At the r2SCAN meta-GGA level, Y4Ir3Au (space group P4/mmm) (at 6 GPa) (remark: doubtful) shows a D(E) averaged from about 0.2 eV below to about 0.2 eV above EF of 0.362 states/eV per atom.